DFT results

| compound | symmetry | system | functional | remark | result | experiment |
|---|---|---|---|---|---|---|
| AuSn3Sb | P1 | neutral Sn self-interstitial, 30-atom supercell, referenced to the pure elements | r²SCAN | doubtful: it includes the strain energy of another functional's geometry | formation energy 1.68 eV | - |
| PbGe2F6 (010) surface | C2/m | 6.9-Å-thick slab | LDA | doubtful: the cells may differ in a second way, such as a distortion that only some of them made, so their differences needn't come from the stated change | electron affinity 2.83 eV | - |
| NiBiO4 (110) surface | I41md | 7.1-Å-thick slab | HISS | - | net magnetic moment 0.17 μB per atom | - |
| Ir5Co4 (110) surface | I4/mmm | 11.0-Å-thick slab | HSE06 | not the ground state | calculated band gap 0.00 eV | - |
| TiPt2Ga | Pmmn | - | PBEsol | - | density of states within about 0.4 eV of the Fermi level 0.570 states/eV per atom | - |
| Ca3WO6 | R-3 | S substituting for O (site 2 of 2), 1 in 24 | PBEsol | - | substitution energy 2.99 eV | - |
| KHI2 | I4/mcm | - | HSE06 | - | lattice constant a 8.071 Å; lattice constant c 8.873 Å; density 3.378 g/cm³; mean distance to the nearest neighbour 2.363 Å; shortest distance between two atoms 1.905 Å | - |
| 6H-SiC | P63mc | Fe substituting for Si (site 3 of 3), 1 in 24 | LDA | doubtful: it includes the strain energy of another functional's geometry | substitution energy 3.56 eV | - |
| Ca2RhPdSn4 | Amm2 | Mn substituting for Rh, 1 in 4 | MACE-MPA-0 (machine-learned potential) | - | substitution energy 1.62 eV | - |
| CrMnO4 | Cmcm | Sc atom occupying a Cr lattice site, 1 of 6 replaced | r2SCAN+rVV10 | not the ground state | calculated gap between filled and empty levels 0.000 eV | - |
| YMoN3 | Ama2 | - | HSE06 | - | lattice constant a 3.731 Å; lattice constant b 14.38 Å; lattice constant c 5.392 Å; density 5.209 g/cm³; mean distance to the nearest neighbour 1.933 Å; shortest distance between two atoms 1.760 Å | - |
| CdS (11-20) surface | R3m | 8.2-Å-thick slab | r²SCAN | - | ionization potential 6.36 eV | CdS (P63mc): ionisation energy = 7.21 eV |
| Sr2Ga2Al (010) surface | C2/m | 6.9-Å-thick slab | r²SCAN | - | work function 3.04 eV | - |
| WRh3 | P63/mmc | Sn atom occupying a W lattice site, 16.7% Sn-doped | r²SCAN | - | density of states within about 0.4 eV of the Fermi level 0.681 states/eV per atom | - |
| CoPt2 (001) surface | Cmcm | 7.6-Å-thick slab | r²SCAN | - | work function 5.22 eV | - |
| Y3Ag8 (001) surface | C2/m | 10.9-Å-thick slab | r²SCAN | - | surface energy 1.16 J/m² | - |
| ZrSnS4 | - | sheet | HSE12s | - | electron affinity 5.12 eV | - |
| Cs2CuMnI2Cl4 | Fmmm | - | r²SCAN | - | volume 31.9 Å³ per atom | - |
| LiH3S2 | C2/m | - | HSE06+D3 | - | density 1.246 g/cm³; mean distance to the nearest neighbour 1.533 Å; lattice constant a 9.586 Å; lattice constant b 10.35 Å; lattice constant c 4.211 Å; β of the conventional cell 109.0 ° | - |
| TiNb2 (001) surface | Cmcm | 7.1-Å-thick slab | PBEsol | - | surface energy 2.07 J/m² | - |
| NaAlI4 | I-4 | Ga substituting for Al, 1 in 8 | HSE06 | - | substitution energy 0.79 eV | - |
| Ti3TaIn2C2 (11-20) surface | P3m1 | 6.2-Å-thick slab | vdW-DF3-opt1 | doubtful: it includes the strain energy of another functional's geometry | surface energy 2.49 J/m² | - |
| Ba3Mn2WO9 | P-3m1 | neutral O vacancy defect (next to 1 Mn and 1 W), 30-atom supercell, referenced to the pure elements | PBEsol | - | formation energy 5.01 eV | - |
| Ru5Rh | C2/m | - | TM | - | density of states within about 0.4 eV of the Fermi level 0.892 states/eV per atom | - |
| VNi2Ga | I4/mmm | - | PBEsol | without LO-TO splitting | highest zone-center phonon frequency 235 cm⁻¹ | - |
| Hg3SSe2 | Cc | (010) surface, 19.3 Å film | r²SCAN | - | mean distance to the nearest neighbour 2.571 Å; distance between the film's outermost nuclei 17.70 Å; shortest distance between two atoms 2.492 Å | - |
| Cs3MgH5 | I4/mcm | Bi atom occupying a Mg lattice site, 1 of 4 replaced | LDA | doubtful: it includes the strain energy of another functional's geometry | substitution energy 2.90 eV | - |
| Hf8C3N3S2 | P-3m1 | neutral C-on-S antisite, 48-atom cell, from the pure elements | PBEsol | doubtful | formation energy 2.24 eV | - |
| Pd3Se4 (110) surface | C2/m | 10.9-Å-thick slab | HSE12s | - | density of states within about 0.2 eV of the Fermi level 0.273 states/eV per atom | - |
| NbS | P-3m1 | O atom occupying a S lattice site, 1 of 18 replaced | MACE-MPA-0 (machine-learned potential) | - | substitution energy -0.82 eV | - |
| K3AuSe2 | R-3c | neutral Se-on-Au antisite, 24-atom cell | HSE06 | doubtful: the run may have ended in a false, metastable or unconverged electronic or spin state | calculated widest gap near the Fermi level 2.772 eV; calculated gap between filled and empty levels 0.000 eV; largest spin moment on one atom 0.285 μB | - |
| ZrSi3S8 | P-3m1 | - | HSE06+D3(BJ) | doubtful: it includes the strain energy of another functional's geometry | energy of mixing from SiS2 and ZrS2 in the P-3m1 structure 128.3 meV/atom | - |